Computed values

Formula  Symmetry  Theory  Drude plasma frequency [eV]  rms electron group velocity at E_F [×10⁵ m/s]  Product of resistivity and mean free path [×10⁻¹⁶ Ω m²]  ħω_p,min [eV]  ħω_p (max) [eV]  ρλ along the most favorable axis [×10⁻¹⁶ Ω m²]
SnY2  P-62m, No. 189  DFT-r2SCAN  1.82  3.23  51.9  1.21  2.65  24.8